| formula | symmetry | case | functional | distance between the indium and rhodium atoms in the most energetically favorable arrangement found [angstrom] |
|---|---|---|---|---|
| Ag | Fm-3m | In-Rh pair (In on Ag's site and Rh on Ag's site), 108-site supercell | DFT-r2SCAN | 2.74 |